Simulation summary

Formula, Symmetry, Case, Theory, Remark, ΔEf [eV]
ordered WSe1.5Te0.5, "P-6m2, no. 187", "neutral W vacancy (site 3 of 3), 36-atom supercell, referenced to the pure elements", SevenNet-0 (machine-learned potential), doubtful: it includes the strain energy of another functional's geometry, 2.72
Ca-Mn-Pt-Ga compound Ca2MnPt4Ga3, "P-4m2, no. 115", "neutral N interstitial, 30-atom supercell, referenced to the pure elements", DFT (r2SCAN), -, 0.84
Sr4GeTeI2, P2/m, "neutral I interstitial, 32-atom cell, from the pure elements", MACE-MPA-0+D3(BJ) (machine-learned potential), -, -1.59
La-Sn-Bi compound LaSnBi2, "P4/mmm, no. 123", "neutral Bi self-interstitial, 32-atom supercell, referenced to the pure elements", r²SCAN+SOC, -, 1.72
Ta2NbWCo8, P3m1, "neutral Nb-on-Ta antisite (next to 12 Co, 3 Ta and 1 W), 36-atom cell, from the pure elements", DFT (r2SCAN), -, 0.09
Mn-Fe-Ga compound Mn2Fe3Ga3, "Pmmm, no. 47", "neutral C interstitial, 32-atom supercell, referenced to the pure elements", DFT (r2SCAN), -, 0.47
Cd6HgS5Se2, "R3m, no. 160", "neutral S vacancy (site 2 of 5), 42-atom supercell, referenced to the pure elements", PET-MAD-S 1.6+D3(BJ) (machine-learned potential), -, 3.17
VCl3 (vanadium chloride), "P-31m, no. 162", "neutral Cu interstitial, supercell size: 24 atoms, chemical potential limit: V-rich", MS1, doubtful: it includes the strain energy of another functional's geometry, 1.04
HfZrCS, "P-3m1, no. 164", "neutral C vacancy (next to 6 Hf), 32-atom supercell, referenced to the pure elements", PET-MAD-S 1.6 (machine-learned potential), -, 3.15
ordered Mg0.25Hg0.25Zn0.5Te, "P3m1, no. 156", "neutral Te vacancy (next to 3 Hg and 1 Zn), 32-atom supercell, referenced to the pure elements", TM, doubtful: it includes the strain energy of another functional's geometry, 1.80
MnPt3O8 (manganese platinum oxide), -, "neutral O vacancy (next to 3 Pt) in a sheet, 36-atom supercell, referenced to the pure elements", hybrid DFT (HSE06), not the ground state; doubtful: it includes the strain energy of another functional's geometry, 2.10
Hf-Ti-Al compound Hf2Ti2Al3, "Cmmm, no. 65", "neutral Hf-on-Ti antisite defect, 28-atom supercell, referenced to the pure elements", r²SCAN+SOC, doubtful: it includes the strain energy of another functional's geometry, 0.04